With r2SCAN meta-GGA, we obtain for rhombohedral BiNi$_{2}$Y$_{2}$Sb (11-20) (R3m) (thickness t = 4.5 Å) (remark: doubtful: it includes the strain energy of another functional's geometry) a surface energy of 1.2 J m⁻².
With SevenNet-l3i5 (machine-learned potential), we obtain for a vanadium atom occupying a Ta lattice site in orthorhombic NbTa$_{2}$Ge$_{6}$ (C222) (1/8 substitution) a substitution energy E$_{sub}$ of 0.5 eV.